Simulation summary

[WC] corundum-type titanium(III) oxide (0001) (space group No. 167), t_film = 9.3 Å: workfunction = 2.6 eV [measured: Ti2O3 (R-3c): work function = 3.9 eV (single crystal, (10-12) face, UHV cleaved)]
[WC] scheelite-type hafnium germanate, neutral Ge-on-Hf antisite defect (Ge_{Hf}), supercell size: 24 atoms, reference: pure elements (remark: doubtful: it includes the strain energy of another functional's geometry): energy of formation = 8.3 eV
[GGA-PBE] ordered LiGeTa0.25Nb0.75O5 (space group No. 6): cell volume per atom = 13 Å³ per atom
[PBE+D3(BJ)] BiTeI (space group P3m1), neutral Bi vacancy, 27-atom cell, from the pure elements (remark: doubtful): energy of formation = 3.3 eV
[WC] rock-salt rubidium fluoride (001) (space group No. 225), t_film = 14.0 Å: conduction band minimum below the vacuum level = 0.8 eV
[GGA-PBE] ordered InP0.25As0.5Sb0.25 (space group No. 156), neutral Sb-on-As antisite defect (Sb_{As}) (site 1 of 2), supercell size: 32 atoms, reference: pure elements (remark: doubtful: it includes the strain energy of another functional's geometry): energy of formation = 0.5 eV
[LDA] CdPb3Se2Te2 (space group No. 166), neutral Pb-on-Cd antisite defect (Pb_{Cd}), supercell size: 32 atoms, reference: pure elements: energy of formation = -0.1 eV
[rev-vdW-DF2] RhAsSe3 (space group No. 12): mass per unit volume = 6.099 g/cm3, mean NN distance = 2.490 Å, unit-cell edge length a = 6.536 Å, cell parameter along the b axis = 11.27 Å, unit-cell parameter c = 6.470 Å, lattice angle β of the conventional cell = 108.7 degrees
[PBE+D3(BJ)] ordered Sn0.5Ge0.25Si0.25O2 (space group No. 35), neutral Sn vacancy (V_{Sn}) (site 1 of 2), supercell size: 24 atoms, reference: pure elements (remark: doubtful: it includes the strain energy of another functional's geometry): energy of formation = 9.9 eV
[GGA-PBE] ordered Si1.5Ge1.5N4 (space group No. 5): mass per unit volume = 4.614 g/cm3, mean NN distance = 1.773 Å, unit-cell edge length a = 9.430 Å, cell parameter along the b axis = 6.686 Å, unit-cell parameter c = 6.620 Å, lattice angle β of the conventional cell = 134.4 degrees
[PW91] SnSrP (100) (space group No. 129), t_film = 8.6 Å (remark: doubtful: the k-mesh, or the interpolation on it, may be too coarse): density of states within about 0.2 eV of the Fermi energy = 0.325 states/eV per atom
[GGA-PBEsol] NiHfGe2 (100) (space group No. 31), t_film = 7.8 Å: workfunction = 4.3 eV
[LDA] CaPd2As2 (space group I4/mmm): density of states within about 0.2 eV of the Fermi energy = 0.380 states/eV per atom
[GGA-PBEsol] Co2FeLi3O6 (space group No. 12): unit-cell edge length a = 9.576 Å, cell parameter along the b axis = 2.843 Å, unit-cell parameter c = 8.070 Å
[MACE-MPA-0 (machine-learned potential)] ordered In0.2Al0.8P0.6As0.4 (space group No. 44): cell volume per atom = 23 Å³ per atom
[GGA-PBEsol] ordered Mg0.25Zn0.75S (100) (space group No. 31), t_film = 7.7 Å: mean NN distance = 2.283 Å, slab thickness between the outermost nuclei = 6.286 Å, min. internuclear distance = 2.235 Å
[GGA-PBEsol] wurtzite MgTe (space group P63mc), (10-10) surface, 15.8 Å film: valence band maximum below the vacuum level = 5.9 eV
[SevenNet-l3i5 (machine-learned potential)] Ge18SnC5 (space group No. 157) (remark: doubtful: it relaxed to a cell whose proportions differ from the given one's by over 8%): highest Γ-point phonon frequency of the simulation cell = 581.0 cm⁻¹
[r2SCAN+D3(BJ)] Sn3MgO4 (space group No. 25), 2D slab, 1 ML: calculated lowest direct bandgap = 3.087 eV
[GGA-PBEsol] PbCaBa2O (space group No. 123): density of states within about 0.4 eV of the Fermi energy = 0.258 states/eV per atom, Voigt–Reuss–Hill shear modulus = 27.47 GPa, E_VRH = 67.91 GPa
[GGA-PBEsol] CoIrSi2 (001) (space group No. 4), t_film = 4.6 Å: workfunction = 4.8 eV
[r²SCAN] Hf2ZrC3 (space group P-3m1), (10-10) surface, 5.7 Å film: density of states within about 0.2 eV of the Fermi energy = 0.639 states/eV per atom
[GGA-PBEsol] AlIn2Sb2As (11-20) (space group No. 156), t_film = 6.6 Å: calculated energy gap = 0.2 eV
[r²SCAN] ordered Ge0.5Si0.5O2 (space group No. 20), neutral Si vacancy (V_{Si}), 24-atom supercell: calculated widest DOS gap near the Fermi level E_F = 2.235 eV, calculated HOMO-LUMO gap = 1.688 eV